First-principles data

[DFT (PBEsol)] diffusion of the pair of substitutional Mg and a vacancy on Si sites in bulk C11b MoSi2 (remark: not checked against measurements): migration activation energy = 0.83 eV
[optB86b-vdW on r²SCAN geometries] Mo3Al in Pm-3n, #223, Mg diffusion by exchange with a vacancy, on Mo's site, paired with a vacancy of Mo (remark: not checked against measurements; an upper bound; activation energies built on it missed their lab check): migration energy along [010] = 3.69 eV, upper bound on the migration barrier for three-dimensional diffusion = 3.94 eV, highest saddle-point energy for solute jumps, relative to the most stable solute–vacancy pair = 2.38 eV
[optB86b-vdW on r²SCAN geometries] RhSi in Pnma, Ni migration by the interstitial mechanism, axes b < a < c (remark: not checked against measurements): migration energy along [010] = 1.64 eV, E_m (3D) = 2.50 eV, dissolution energy of Ni at the rate-limiting saddle point (reference: bulk nickel) = 2.81 eV
[PBEsol on r²SCAN geometries] NbC (niobium carbide) in Fm-3m, #225, Li_i migration (remark: not checked against measurements; the ideal crystal is unstable in this method): E_m (3D) = 1.72 eV, dissolution energy of Li at the rate-limiting saddle point (reference: bulk lithium) = 5.61 eV